Formula, System, Functional, Remark, Isotropic ²⁷Al HFCC [MHz], ²⁷Al dipolar hyperfine coupling b (A∥ = a_iso + 2b) [MHz]
sapphire (Al2O3), "Ga replacing Al paired with C replacing O, charge +1, spin 1/2, about C1 symmetry, nucleus: Al with 6 O at 1.81 to 2.00 Å, 2.93 Å from the atom with the most spin", PBEsol on HSE06 geometries, this charge is never the stable one; the isotropic part lacks core polarization, 16.4, 1.78
AlN, "Y replacing Al paired with Ca replacing Al, charge +1, spin 1, about Cs symmetry, nucleus: Al with 4 N at 1.85 to 1.95 Å, 1.95 Å from the atom with the most spin, mean of 2 alike", r2SCAN on HSE06 geometries, the isotropic part lacks core polarization, -10.4, 0.34